Computed values

Calculations on MgGa₂Al₂ (#139) with MACE-MPA-0 (machine-learned potential) yield an energy of formation of 0.0 eV per atom. Calculations on In₂Se (#63) with r²SCAN yield an energy of formation of -0.4 eV per atom. With PET-OMAD-S (machine-learned potential), we obtain for NaBeAs (P-6m2) an energy of formation of -0.4 eV per atom. Calculations on La₃GaO (#221) with LDA yield an energy of formation of -1.6 eV per atom. With vdW-DF-cx, we obtain for TiRuAl₂ (#216) (remark: doubtful: it includes the strain energy of another functional's geometry) an energy of formation of -0.6 eV per atom. With HSE06, we obtain for YVCu₂Te₄ (#10) an energy of formation of -0.8 eV per atom. When AlP (F-43m) is measured, the formation enthalpy is -39.3 kcal/mol (298 K). Calculations on AlP (P42/mnm) with PET-OMat-S (machine-learned potential) yield an energy of formation of -0.6 eV per atom. With PET-OMAD-S (machine-learned potential), we obtain for BaCu₂P₂ (#139) an energy of formation of -0.6 eV per atom. With r²SCAN+D3(BJ), we obtain for ZrTiSb₂O (#12) an energy of formation of -1.3 eV per atom. Calculations on La₂Ag₂O₅ (#12) with r²SCAN+D4 yield an energy of formation of -2.2 eV per atom. Calculations on Zr5TiSn2 (I4/mmm) with GAM yield an energy of formation of -0.3 eV per atom. With HSE06, we obtain for ScNbP₂ (#160) an energy of formation of -1.4 eV per atom. With r²SCAN, we obtain for Li3CuCl4 (I-42m) an energy of formation of -1.7 eV per atom. Calculations on Zn₂ScSn (#123) with r²SCAN yield an energy of formation of -0.4 eV per atom. With HSE06, we obtain for Sn₃Ge₂ (#160) an energy of formation of 0.0 eV per atom. Calculations on CaTiNbIr₂ (#119) with PBEsol yield an energy of formation of -0.5 eV per atom.